{"formula": "Ti2AuC", "sg": "No. 164", "xc": "r2SCAN meta-GGA", "theoretical band gap [eV]": 0.00}
{"formula": "Ru2O5", "sg": "No. 136", "xc": "HSE06 hybrid DFT", "theoretical band gap [eV]": 1.30}
{"formula": "CsAlTe2", "sg": "No. 15", "xc": "HSE06 hybrid DFT", "theoretical band gap [eV]": 2.87}
{"formula": "Ca3Y2O6", "sg": "No. 164", "xc": "r2SCAN meta-GGA", "theoretical band gap [eV]": 4.31}
{"formula": "InVO4", "sg": "No. 62", "xc": "HSE06 hybrid DFT", "theoretical band gap [eV]": 4.75}
{"formula": "As9S7", "sg": "No. 1", "xc": "HSE06 hybrid DFT", "theoretical band gap [eV]": 2.19}
{"formula": "Nd2Si3O9", "sg": "P63/mcm", "xc": "HSE06 hybrid DFT", "remark": "4f levels left out", "theoretical band gap [eV]": 6.18}
{"formula": "Mg6SnSe8", "sg": "No. 225", "xc": "HSE06 hybrid DFT", "theoretical band gap [eV]": 1.29}
{"formula": "Ir2Si3S3", "sg": "No. 148", "xc": "an optimally tuned hybrid with spin-orbit coupling", "theoretical band gap [eV]": 1.69}
{"formula": "ZrGe8Si3Se24", "sg": "No. 1", "xc": "G0W0 with spin-orbit coupling", "theoretical band gap [eV]": 2.38}
{"formula": "Ag2Cd2Be2AlBS8", "sg": "No. 81", "xc": "HSE06 hybrid DFT", "theoretical band gap [eV]": 3.08}
{"formula": "Ta2TcB2", "sg": "No. 58", "xc": "r2SCAN meta-GGA", "theoretical band gap [eV]": 0.00}
{"formula": "LiBaCdInSe4", "sg": "No. 82", "xc": "DD-RSH-CAM with spin-orbit coupling", "theoretical band gap [eV]": 2.77}
{"formula": "KGdI4", "sg": "No. 2", "xc": "HSE06 hybrid DFT", "theoretical band gap [eV]": 3.51}
{"formula": "TiCu24Al7", "sg": "Fm-3m", "xc": "r2SCAN meta-GGA", "theoretical band gap [eV]": 0.00}
{"formula": "GdSn22TaO48", "sg": "Cmm2", "xc": "r2SCANh", "theoretical band gap [eV]": 2.98}